Calculated properties

[r2SCAN] trigonal NbAlN₂ (112̄0) surface in P3̄m1, 4.3 Å film: work function = 3.64 eV
[PBE] tetragonal Ba₂NbZrO₆ in P4/mmm, point defect Ag_Ba, 1 in 8: mean density of states in a window of roughly ±0.4 eV centred on E_F = 0.173 states/eV per atom
[r2SCAN] GaAlO3 in R3c, Pb substituting for Al, 1 in 8: total spin magnetic moment of the cell = 1 μ_B, max. atomic spin moment m_s = 0.140 μ_B
[PBEsol] trigonal Mg₂CdZn₃Te₆ in P3m1, point defect Sb_Te (site 4 of 6), 4.17% Sb (remark: doubtful: the moment doesn't fit the electron count, so bands are partly filled on this k-mesh): total spin magnetic moment of the cell = 0.555 μ_B, max. atomic spin moment m_s = 0.077 μ_B
[PBE+D3(BJ)] tetragonal Be₂Cd₃S₄Te (100) surface in I4̄m2, 7.7 Å film: E_vac − E_VBM = 4.38 eV
[SCC-DFTB (tight binding)] beta-tin elemental silicon in I4₁/amd, point defect v_Si (q = 0), 32-atom cell, from the pure elements: defect formation energy = 1.25 eV; vs experiment: Si (Fd-3m): vacancy formation energy = 3.6 eV (error 0.5 eV)
[HSE06@PBE] monoclinic SnMgO₂ in P2₁/m: calculated band-gap energy = 2.60 eV
[PET-MAD-S 1.6 (machine-learned potential)] trigonal IrTe₂ (iridium ditelluride) in P3̄m1, (101̄0)-oriented surface, 10.2 Å film: surface energy γ = 0.73 J m-2
[PET-OMat-S (machine-learned potential)] monoclinic ordered ReSi₀.₅Ge₀.₅ (100) surface in P2₁, 4.9 Å film: surface energy γ = 1.51 J m-2
[WC] Be4TeSe3 in P-43m, neutral Se interstitial, 32-atom cell, from the pure elements (remark: doubtful: it includes the strain energy of another functional's geometry): defect formation energy = 2.42 eV
[HSE06@PBE] CuAu-ordered GaP₀.₅As₀.₅, point defect P_Ga (q = 0), under +1% of biaxial strain in the (001) plane, 32-atom cell: calculated maximum gap around the Fermi energy = 0.527 eV, calculated energy gap between occupied and unoccupied states = 0.527 eV; vs experiment: undoped GaP0.5As0.5 (alloy, F-43m): band gap = 2.05 eV
[MACE-MPA-0 (machine-learned potential)] GeSi3O8 in Immm, Ga substituting for Si (site 1 of 2), 1 in 9: substitution energy E_sub = 3.34 eV
[bond-order (force field)] tetragonal ordered CdSe₀.₈Te₀.₂ in I4̄m2: softest optical mode frequency at q = 0 (negative if unstable) = 42.45 cm⁻¹
[PBEsol] rhombohedral Nb₂CO in R3̄m, point defect v_Nb (q = 0), 28-atom cell: mean density of states in a window of roughly ±0.4 eV centred on E_F = 0.316 states/eV per atom
[PBE] monoclinic ordered Zr₀.₅Ti₀.₅O₂ (001) surface in P2/c, 5.2 Å film: average nearest-neighbor distance ⟨d_NN⟩ = 1.902 angstrom, distance between the top and bottom atomic planes of the slab = 3.653 angstrom, minimum interatomic distance = 1.777 angstrom
[PBE] alpha-tungsten silicide (001) surface, 15.7 Å film: surface energy γ = 2.50 J m-2